Simulation summary

| formula | symmetry | system | method | remark | result |
|---|---|---|---|---|---|
| Pt7Al | Fm-3m | neutral Al vacancy, 32-atom cell, Al-rich | PBEsol+SOC | doubtful | ΔE_f 3.09 eV |
| gallium chromium aluminum oxide (Ga2CrAlO6) | R3, No. 146 | - | OFR2 | - | volume per atom 9.4 A^3/atom |
| VH4O2ICl | Cm, No. 8 | - | AM05 | not the ground state; doubtful: the cell and its end members may not have kept one structure | enthalpy of mixing ΔH_mix from the C2/m end members VH4O2Cl2 and VH4O2I2 23.21 meV/atom |
| NaAlSe2 | C2/m | (001) surface, 16.9 Å film | TM | doubtful: it includes the strain energy of another functional's geometry | γ_surf 0.48 J/m^2 |
| CdCu2SiSSe3(010) surface | Cm, No. 8 | 11.9 Å thin film | PET-OMAD-S (machine-learned potential) | - | γ_surf 0.54 J/m^2 |
| MgSbSe2Br(100) surface | C2/m, No. 12 | 13.0 Å thin film | DFT-r2SCAN | - | E_vac − E_CBM 4.38 eV |
| Hf5AlSn2 intermetallic | C2/c, No. 15 | tantalum incorporated on the hafnium sublattice (15-fold site), 1 of 20 replaced | PET-OMat-S (machine-learned potential) | - | energy of substitution 0.66 eV |
| titanium tin platinum sulfide (TiSnPtS6) | R3, No. 146 | free-standing 2D crystal, 3-layer-thick film | rVV10 | doubtful | ionization potential 6.28 eV |